First-principles data

With r2SCAN on r2SCAN+rVV10 geometries, we obtain for a Cl atom (bonded to Nb; Cl-Nb 2.33 Å; one of 4 alike) of intact adsorbed NbCl5 on Si(100)-(2×1):H with H–Si–Si–H dimers (adsorbed at an areal density of 0.85/nm²) a Cl Bader charge (ground state) of -0.51 e.
With r2SCAN on r2SCAN+rVV10 geometries, we obtain for a Cl atom (bonded to Ga; accepting an H bond from O; one of 3 alike) of intact adsorbed GaCl3 on α-cristobalite SiO2(101) with 4.9 single silanols per nm² (coverage 0.61 per nm²) a Cl Bader charge (ground state) of -0.58 e, a Bader atomic charge q(Cl) in the core-hole final state, hole charge counted of 0.12 e, an increase in the adsorbate's Bader electron population with the core hole (an overestimate of the charge transfer) of 0.10 and an initial-state Cl 2p3/2 CLS range over like atoms (max − min) of 0.35 eV.
With r2SCAN on r2SCAN+rVV10 geometries, we obtain for a Cl atom (in ClHf; bonded to Hf) of the adsorbed product of the step O-H* + (O)2HfCl2* → (O)3HfCl* + HCl (earlier: HfCl4 binds at O-H and loses Cl as HCl, then the grafted group loses Cl as HCl to another O-H) on hydroxylated α-Al2O3 (0001) facet with bridge-bonded OH at a surface concentration of 15.3/nm² (adsorbed at an areal density of 0.73/nm²) (remark: the product may have lower forms) a Cl Bader charge (ground state) of -0.71 e, a Bader atomic charge q(Cl) in the core-hole final state, hole charge counted of 0.08 e and an increase in the adsorbate's Bader electron population with the core hole (an overestimate of the charge transfer) of 0.27.
With r2SCAN on r2SCAN+rVV10 geometries, we obtain for a Cl atom (in Cl3Ti; bonded to Ti, and to Ru of the surface; one of 2 alike) of the adsorbed product of the step TiCl4 → TiCl3* + Cl* on Ru(0001) surface with a 1/4 ML p(2×2) oxygen adlayer in hcp hollow sites (adsorbed at an areal density of 0.99/nm²) (remark: the product may have lower forms) a Cl Bader charge (ground state) of -0.55 e, a Bader atomic charge q(Cl) in the core-hole final state, hole charge counted of -0.01 e and an increase in the adsorbate's Bader electron population with the core hole (an overestimate of the charge transfer) of 0.60.